{"compound": "a Si dangling bond (backed by three C) near the interface of SiO2 on the polar faces of 4H-SiC", "system": "0.8 Å into the 4H-SiC from interface 1, the Si face, (0001), of 4H-SiC against SiO2, total charge 0, reaction: Si• + HCl → Si-Cl + H", "method": "r²SCAN", "remark": "one path at one site in one model; the released atom ends up bonded, not free; not checked against measurements", "energy at the top of the minimum-energy path relative to the unreacted neutral dangling bond and isolated HCl [eV]": 1.96, "final-state energy relative to the isolated neutral dangling bond and gas-phase HCl [eV]": -0.47, "reaction energy at infinite separation of reactants and products [eV]": 1.59}